First-principles data

At the r2SCAN level, MoRh2Pt6 [P42/mnm] shows a CIELAB lightness of 90, a color coordinate a* of 0.00, a CIE b* of 2 and a CIELAB chroma C* of 2.